At the DD-r²SCANH with spin-orbit coupling level, KAgZrS3 (Cmcm) shows a calculated bandgap of 1.96 eV. At the r²SCAN level, Al7AgY24O48 (Cm, No. 8) shows a calculated bandgap of 0.80 eV. According to HSE, Sn4In7CoMg4As16 (I-4, No. 82) has a calculated bandgap of 0.00 eV. At the HSE level, Sn3CoZn4P16O48 (P1, No. 1) shows a calculated bandgap of 4.27 eV.